Simulation summary

Formula	Space group	Case	Method	Bader charge of Mo [e]	Magnetic moment of Mo [μB]	Relaxation volume [Å³]	Shortest Mo-Nb distance [Å]
Nb2N	P-31m	interstitial Mo	r2SCAN	-0.96	0.0	19.9	2.21